1. a-InGaZnO (In:Ga:Zn = 1:3:6), O atom (neighbours Zn at 2.04 Å (which has 5 O), Zn at 2.07 Å (4 O), In at 2.08 Å (5 O), Zn at 2.15 Å (4 O); 2.41 Å from the defect) at an O vacancy (charge +2; the missing O was bonded to 1 In and 3 Zn; nearest metals Zn at 2.2 Å, Zn at 2.2 Å, Zn at 2.3 Å, In at 2.4 Å and Zn at 3.0 Å), broadening of 1 eV, energy axis shifted so the ZnO peak matches experiment: LAK with a full core hole on r2SCAN geometries (remark: such values missed their lab check; a learned potential made the glass; includes a lasting rearrangement of the glass) O K-edge absorption onset at a cross section of 0.25 Mb 531.36 eV, centroid energy of the O K-edge absorption spectrum between 528 and 548 eV 538.40 eV, O K-edge NEXAFS peak position (1st of 4) 533.3 eV, O K-edge NEXAFS peak energy (2nd peak out of 4) 536.1 eV, position of the 3rd of 4 oxygen K-edge X-ray absorption peaks 540.3 eV, location of the 4th of 4 maxima in the O K-edge absorption cross-section 546.3 eV
2. a-Ga-Zn-O (cation ratio Ga:Zn = 5:1), O atom (neighbours Ga at 1.80 Å (which has 4 O), Ga at 1.83 Å (4 O), Zn at 2.03 Å (5 O)), defect-free, melt-quenched sample 7, broadened by 1 eV, energy scale aligned to the experimental peak of ZnO: LAK with a full core hole on r2SCAN geometries (remark: such values missed their lab check; a learned potential made the glass) O K-edge absorption onset at a cross section of 0.25 Mb 532.45 eV, centroid energy of the O K-edge absorption spectrum between 528 and 548 eV 539.19 eV, O K-edge NEXAFS peak position (1st of 2) 534.5 eV, O K-edge NEXAFS peak energy (2nd peak out of 2) 538.2 eV
3. amorphous In-Ga-Zn oxide (In:Ga:Zn = 3:2:1), O atom (of a hydroxyl; neighbours In at 2.12 Å (which has 6 O), In at 2.26 Å (6 O); H at 0.976 Å; 0.98 Å from the defect) at interstitial H (charge +1; as a hydroxyl; nearest metals Ga at 2.5 Å, In at 2.6 Å, In at 2.7 Å, In at 2.8 Å and In at 2.8 Å), 1 eV broadening, energy scale calibrated to ZnO's measured peak: r2SCAN with half a core hole (remark: such values missed their lab check; a learned potential made the glass) O K-edge absorption onset at a cross section of 0.25 Mb 533.52 eV, centroid energy of the O K-edge absorption spectrum between 528 and 548 eV 540.01 eV, O K-edge NEXAFS peak position (1st of 3) 536.5 eV, O K-edge NEXAFS peak energy (2nd peak out of 3) 540.4 eV, position of the 3rd of 3 oxygen K-edge X-ray absorption peaks 546.0 eV
4. a-In-Zn-O (cation ratio In:Zn = 1:2), O atom (neighbours Zn at 1.96 Å (which has 4 O), Zn at 2.05 Å (4 O), In at 2.22 Å (6 O), In at 2.24 Å (5 O)), defect-free, melt-quenched sample 1, broadened by 1 eV, energy scale aligned to the experimental peak of ZnO: LAK with a full core hole on r2SCAN geometries (remark: such values missed their lab check; a learned potential made the glass) O K-edge absorption onset at a cross section of 0.25 Mb 531.28 eV, centroid energy of the O K-edge absorption spectrum between 528 and 548 eV 538.58 eV, O K-edge NEXAFS peak position (1st of 2) 532.7 eV, O K-edge NEXAFS peak energy (2nd peak out of 2) 537.9 eV
5. a-In-Ga-O (cation ratio In:Ga = 1:2), O atom (of a hydroxyl; neighbours Ga at 1.87 Å (which has 4 O), In at 2.17 Å (6 O); H at 1.016 Å; 1.02 Å from the defect) at interstitial H (charge +1; as a hydroxyl; nearest metals Ga at 2.3 Å, In at 2.5 Å, Ga at 2.7 Å, Ga at 2.8 Å and In at 3.1 Å), broadening of 1 eV, energy axis shifted so the ZnO peak matches experiment: r2SCAN with half a core hole (remark: such values missed their lab check; a learned potential made the glass) O K-edge absorption onset at a cross section of 0.25 Mb 533.71 eV, centroid energy of the O K-edge absorption spectrum between 528 and 548 eV 540.23 eV, O K-edge NEXAFS peak position (1st of 3) 535.1 eV, O K-edge NEXAFS peak energy (2nd peak out of 3) 541.0 eV, position of the 3rd of 3 oxygen K-edge X-ray absorption peaks 546.6 eV
6. low-density amorphous InGaZnO4 (5.53 g/cm³), O atom (of a hydroxyl; neighbours Zn at 1.96 Å (which has 5 O), Ga at 2.10 Å (5 O), Zn at 2.40 Å (5 O); H at 0.973 Å; 0.97 Å from the defect) at interstitial H (charge +1; as a hydroxyl; nearest metals Zn at 2.4 Å, Ga at 2.7 Å, Zn at 2.8 Å, Ga at 2.8 Å and Zn at 2.9 Å), broadening of 1 eV, energy axis shifted so the ZnO peak matches experiment: r2SCAN with half a core hole (remark: such values missed their lab check; a learned potential made the glass) O K-edge absorption onset at a cross section of 0.25 Mb 533.81 eV, centroid energy of the O K-edge absorption spectrum between 528 and 548 eV 540.09 eV, O K-edge NEXAFS peak position (1st of 2) 535.6 eV, O K-edge NEXAFS peak energy (2nd peak out of 2) 540.3 eV
7. a-InGaZnO (In:Ga:Zn = 1:1:2), O atom (neighbours Zn at 1.98 Å (which has 4 O), Zn at 2.07 Å (4 O), In at 2.14 Å (6 O), In at 2.24 Å (5 O)), defect-free, melt-quenched sample 6, broadened by 1 eV, energy scale aligned to the experimental peak of ZnO: r2SCAN with a full core hole (remark: such values missed their lab check; a learned potential made the glass) O K-edge absorption onset at a cross section of 0.25 Mb 531.63 eV, centroid energy of the O K-edge absorption spectrum between 528 and 548 eV 538.28 eV, O K-edge NEXAFS peak position (1st of 4) 533.8 eV, O K-edge NEXAFS peak energy (2nd peak out of 4) 536.5 eV, position of the 3rd of 4 oxygen K-edge X-ray absorption peaks 544.4 eV, location of the 4th of 4 maxima in the O K-edge absorption cross-section 547.2 eV
8. amorphous In-Zn oxide (In:Zn = 5:1), O atom (neighbours Zn at 1.96 Å (which has 4 O), In at 2.11 Å (5 O), In at 2.19 Å (6 O), In at 2.22 Å (6 O)), defect-free, quenched sample 3, 1 eV broadening, energy scale calibrated to ZnO's measured peak: LAK with a full core hole on r2SCAN geometries (remark: such values missed their lab check; a learned potential made the glass) O K-edge absorption onset at a cross section of 0.25 Mb 532.03 eV, centroid energy of the O K-edge absorption spectrum between 528 and 548 eV 538.26 eV, O K-edge NEXAFS peak position (1st of 2) 534.3 eV, O K-edge NEXAFS peak energy (2nd peak out of 2) 538.6 eV
9. a-InGaZnO (In:Ga:Zn = 5:1:3), hydroxyl's O at interstitial H (charge +1): r2SCAN with a full core hole (remark: such values missed their lab check; a learned potential made the glass; some sites aren't minima in HSE06; some sites include a lasting rearrangement of the glass) 25-site average of the O K-shell photoabsorption threshold Eth (0.25 Mb crossing, 1 eV smearing, calibrated to the experimental ZnO peak position) 533.28 eV, O K-edge XANES onset energy (minimum across 25 sites, 0.25 Mb cross-section criterion, 1 eV broadening, energy scale aligned with the measured ZnO peak) 532.39 eV, O K-edge onset (σ = 0.25 Mb, 1 eV broadening, calibrated to expt. ZnO peak, max. of 25 sites) 533.97 eV, variability (1 SD) of the O K-edge absorption threshold across 25 sites 0.42 eV, O K-edge XANES onset at 0.25 Mb (mean of the 8 sites with 2 In and 1 Zn nearest neighbours, broadened by 1 eV, energy scale aligned to the measured ZnO peak) 533.22 eV, O K-edge XAS onset energy averaged over the 7 sites coordinated by 3 In (at a cross section of 0.25 Mb, broadened by 1 eV, aligned to the experimental ZnO peak) 532.95 eV
10. a-In-Ga-O (cation ratio In:Ga = 1:5), O atom (neighbours Ga at 1.88 Å (which has 4 O), Ga at 1.88 Å (4 O), Ga at 1.94 Å (4 O)), defect-free, melt-quenched sample 5, broadened by 1 eV, energy scale aligned to the experimental peak of ZnO: r2SCAN with half a core hole (remark: such values missed their lab check; a learned potential made the glass) O K-edge absorption onset at a cross section of 0.25 Mb 532.97 eV, centroid energy of the O K-edge absorption spectrum between 528 and 548 eV 539.39 eV, O K-edge NEXAFS peak position (1st of 3) 535.1 eV, O K-edge NEXAFS peak energy (2nd peak out of 3) 538.1 eV, position of the 3rd of 3 oxygen K-edge X-ray absorption peaks 543.2 eV
11. a-InGaZnO (In:Ga:Zn = 1:2:1), O atom (neighbours Ga at 1.83 Å (which has 5 O), Ga at 1.92 Å (5 O), In at 2.27 Å (6 O), In at 2.50 Å (6 O)), defect-free, melt-quenched sample 7, broadened by 1 eV, energy scale aligned to the experimental peak of ZnO: LAK with a full core hole on r2SCAN geometries (remark: such values missed their lab check; a learned potential made the glass) O K-edge absorption onset at a cross section of 0.25 Mb 532.25 eV, centroid energy of the O K-edge absorption spectrum between 528 and 548 eV 538.79 eV, O K-edge NEXAFS peak position (1st of 4) 534.0 eV, O K-edge NEXAFS peak energy (2nd peak out of 4) 536.5 eV, position of the 3rd of 4 oxygen K-edge X-ray absorption peaks 539.0 eV, location of the 4th of 4 maxima in the O K-edge absorption cross-section 541.4 eV
12. a-Ga-Zn-O (cation ratio Ga:Zn = 1:2), O atom (neighbours Ga at 1.85 Å (which has 4 O), Zn at 2.07 Å (5 O), Zn at 2.09 Å (4 O), Zn at 2.31 Å (5 O)), defect-free, melt-quenched sample 3, broadened by 1 eV, energy scale aligned to the experimental peak of ZnO: LAK with a full core hole on r2SCAN geometries (remark: such values missed their lab check; a learned potential made the glass) O K-edge absorption onset at a cross section of 0.25 Mb 531.80 eV, centroid energy of the O K-edge absorption spectrum between 528 and 548 eV 538.15 eV, O K-edge NEXAFS peak position (1st of 3) 533.4 eV, O K-edge NEXAFS peak energy (2nd peak out of 3) 535.6 eV, position of the 3rd of 3 oxygen K-edge X-ray absorption peaks 541.4 eV
13. amorphous In-Ga-Zn oxide (In:Ga:Zn = 1:4:1), mean spectrum of 8 random O atoms, defect-free, quenched sample 7, 1 eV broadening, energy scale calibrated to ZnO's measured peak: LAK with a full core hole on r2SCAN geometries (remark: such values missed their lab check; a learned potential made the glass) O K-edge absorption onset at a cross section of 0.25 Mb 532.23 eV, centroid energy of the O K-edge absorption spectrum between 528 and 548 eV 538.69 eV, energy of the sole O K-edge XANES peak 534.9 eV
14. a-InGaZnO (In:Ga:Zn = 1:3:2), O atom (of a hydroxyl; neighbours Ga at 2.01 Å (which has 5 O), Zn at 2.14 Å (4 O), In at 2.33 Å (6 O); H at 0.985 Å; 0.98 Å from the defect) at interstitial H (charge +1; as a hydroxyl; nearest metals Ga at 2.5 Å, Zn at 2.7 Å, In at 2.8 Å, Ga at 3.4 Å and Ga at 3.4 Å), broadening of 1 eV, energy axis shifted so the ZnO peak matches experiment: LAK with a full core hole on r2SCAN geometries (remark: such values missed their lab check; a learned potential made the glass) O K-edge absorption onset at a cross section of 0.25 Mb 533.83 eV, centroid energy of the O K-edge absorption spectrum between 528 and 548 eV 539.05 eV, energy of the sole O K-edge XANES peak 536.0 eV
15. amorphous In2O3, O atom (neighbours In at 2.00 Å (which has 4 O), In at 2.13 Å (6 O), In at 2.14 Å (6 O); 2.74 Å from the defect) at an O vacancy (charge +2; the missing O was bonded to 4 In; nearest metals In at 2.3 Å, In at 2.5 Å, In at 2.5 Å, In at 2.7 Å and In at 3.7 Å), broadening of 1 eV, energy axis shifted so the ZnO peak matches experiment: LAK with a full core hole on r2SCAN geometries (remark: such values missed their lab check; a learned potential made the glass) O K-edge absorption onset at a cross section of 0.25 Mb 530.68 eV, centroid energy of the O K-edge absorption spectrum between 528 and 548 eV 538.41 eV, O K-edge NEXAFS peak position (1st of 5) 532.3 eV, O K-edge NEXAFS peak energy (2nd peak out of 5) 537.2 eV, position of the 3rd of 5 oxygen K-edge X-ray absorption peaks 539.4 eV, location of the 4th of 5 maxima in the O K-edge absorption cross-section 544.2 eV
16. a-In-Zn-O (cation ratio In:Zn = 2:1), O atom (neighbours Zn at 2.05 Å (which has 4 O), In at 2.05 Å (5 O), Zn at 2.07 Å (4 O), In at 2.28 Å (5 O); 2.5 Å from the defect) at an O vacancy (charge +2; the missing O was bonded to 1 In and 3 Zn; nearest metals Zn at 2.0 Å, Zn at 2.0 Å, Zn at 2.3 Å, In at 2.7 Å and In at 3.3 Å), broadening of 1 eV, energy axis shifted so the ZnO peak matches experiment: r2SCAN with a full core hole (remark: such values missed their lab check; a learned potential made the glass) O K-edge absorption onset at a cross section of 0.25 Mb 531.19 eV, centroid energy of the O K-edge absorption spectrum between 528 and 548 eV 538.20 eV, O K-edge NEXAFS peak position (1st of 3) 534.1 eV, O K-edge NEXAFS peak energy (2nd peak out of 3) 535.8 eV, position of the 3rd of 3 oxygen K-edge X-ray absorption peaks 544.3 eV